Computed values

Al(C<sub>2</sub>H<sub>5</sub>)<sub>3</sub>_ad on the Al<sub>3</sub>Sc(111) facet terminated by both Al and Sc and already bearing I adatoms at an areal density of 5.2 nm⁻², slab cell with a surface area of 1.16 nm² | rev-vdW-DF2 | longest Al-C bond length within the adsorbate: 2.00 Å | longest C-C bond length within the adsorbate: 1.54 Å